First-principles data

LiGd2FeO6 (R-3, rhombohedral) by r²SCAN+U -> magnetic moment 0.00 μB per atom
KSn(C2O4)F (P21/c) by r²SCAN + spin-orbit coupling -> r2SCAN gap with the coupling 2.84 eV